First-principles data

Crystal, Symmetry, System, Method, Remark, Result
Cu7Rh, No. 225, "neutral point defect Rh_Cu (next to 12 Cu), 32-atom supercell, Rh-rich conditions", SOGGA, -, formation energy 0.6 eV
BiNSr2Zn (010) surface, No. 11, d_slab = 8.4 Å, r2SCAN meta-GGA, -, surface energy 0.8 J/m²
InNY2, No. 63, -, HISS, -, density of states within about 0.2 eV of the Fermi level 0.613 states/eV per atom
B1 NSc, -, "vanadium atom occupying a Sc lattice site, site fraction 1/16", DFT (PBEsol), -, density of states within about 0.4 eV of the Fermi level 0.186 states/eV per atom; spin polarisation near the Fermi level 13.74 %; net spin moment of the cell 0.348 μB; largest spin moment on one atom 0.288 μB
Nb3TaW5, No. 44, -, HSE06 hybrid DFT, -, formation energy -0.1 eV per atom
Fe2GePY (100) surface, No. 107, d_slab = 5.8 Å, SOGGA, doubtful, magnetic moment 0.0 μB per atom
Ga3Sc5, No. 12, "point defect Al_Ga (site 2 of 2), site fraction 1/12", HSE06 hybrid DFT, -, substitution energy 0.6 eV
KTcCl3, Cc, "Se substituting for Cl (site 1 of 6), 1 in 24", DFT-LDA, -, net spin moment of the cell 1 μB; largest spin moment on one atom 0.438 μB
ordered Ga0.75Al0.25P0.75Sb0.25 (11-20) surface, No. 160, d_slab = 4.0 Å, sX-LDA, -, calculated smallest direct gap 2.223 eV
AlPt5 (100) surface, No. 12, d_slab = 11.5 Å, r2SCAN meta-GGA, -, mean distance to the nearest neighbour 2.641 Å; distance between the film's outermost nuclei 9.289 Å; shortest distance between two atoms 2.590 Å
Ag2Cl6Hf, -, "point defect Zn_Ag in a sheet, site fraction 1/8", r2SCAN meta-GGA, -, ionization energy 4.3 eV
Ga5La6Zn (001) surface, No. 71, d_slab = 7.9 Å, HSE06 hybrid DFT, -, work function 3.4 eV
Hf4Zr3ScAl12, P1, -, PET-OMat-S (machine-learned potential), -, shear modulus (Hill average) 67.32 GPa; Young's modulus (Hill average) 166.6 GPa; highest zone-centre vibration of the computed cell 381.4 cm⁻¹; energy of mixing from HfZrAl3 and HfScAl3 in the C2 structure 1.252 meV/atom; Poisson's ratio (Hill average) 0.237; longitudinal speed of sound in a polycrystal 5.678 km/s
PdPtScZn, No. 119, -, PET-OMAD-S (machine-learned potential), -, lowest optical phonon at the zone centre (negative if imaginary) 114.4 cm⁻¹
NbRh, No. 51, "point defect Cd_Rh (site 1 of 2), site fraction 1/12", r²SCAN+rVV10, -, substitution energy 1.7 eV
Ta3Mo4, R-3m, "(0001) surface, 6.5 Å film", r²SCAN+SOC, doubtful: it includes the strain energy of another functional's geometry, surface energy 3.7 J/m²
K2H2VOF5, C2/c, "neutral O vacancy, 44-atom cell", CAM-B3LYP, -, calculated widest gap near the Fermi level 7.018 eV; calculated gap between filled and empty levels 7.018 eV; net spin moment of the cell 8 μB; largest spin moment on one atom 1.852 μB
CHo2O2P2, No. 12, -, DFT (PBEsol), -, calculated band gap 0.0 eV
AcI6KNa2, No. 146, "neutral point defect I_i, 30-site supercell", DFT (PBEsol), -, net spin moment of the cell 1 μB; largest spin moment on one atom 0.373 μB
Hf2IrSi2, P4/mbm, "(100) surface, 12.4 Å film", r2SCAN meta-GGA, -, surface energy 2.1 J/m²
Zr3US4Se4, Pm, -, HSE06 hybrid DFT, doubtful: it includes the strain energy of another functional's geometry, energy of mixing from USSe and ZrSSe in the Pnma structure 21.35 meV/atom
MgNa2Se4Sn (100) surface, No. 82, d_slab = 13.8 Å, HSE06 hybrid DFT, -, calculated smallest direct gap 2.576 eV
211 MAX phase AlCTa2, -, "point defect Co_Ta, site fraction 1/16", r2SCAN meta-GGA, -, density of states within about 0.4 eV of the Fermi level 0.366 states/eV per atom
TiMnRuAl, F-43m, "(110) surface, 8.4 Å film", r2SCAN meta-GGA, doubtful, density of states within about 0.2 eV of the Fermi level 0.495 states/eV per atom; spin polarisation near the Fermi level -28.90 %; largest spin moment on one atom 3.675 μB
Ga5LaRh, No. 123, -, DFT (PBEsol), -, density of states within about 0.4 eV of the Fermi level 0.347 states/eV per atom
Al5CoPd4, No. 123, -, r2SCAN meta-GGA, -, bulk modulus 171 GPa
CsCl-type CaPd, Pm-3m, "(110) surface, 9.8 Å film", DFT (PBEsol), -, work function 3.1 eV
SnZrNb2S8, P2/m, "neutral Sn-on-Nb antisite (site 2 of 2), 24-atom cell", optB88-vdW, -, density of states within about 0.4 eV of the Fermi level 0.387 states/eV per atom
ordered GeS0.2Se0.6Te0.2 (11-20) surface, No. 160, d_slab = 7.9 Å, HISS, -, calculated band gap 1.5 eV
Mo3Nb2Ti (100) surface, No. 35, d_slab = 9.5 Å, DFT-LDA, -, density of states within about 0.2 eV of the Fermi level 1.097 states/eV per atom
Al9NbTi2, No. 139, "point defect Hf_Ti, site fraction 1/8", TM, -, density of states within about 0.4 eV of the Fermi level 0.345 states/eV per atom
Au6CuIn2 (001) surface, No. 136, d_slab = 6.0 Å, optB88-vdW, -, work function 4.9 eV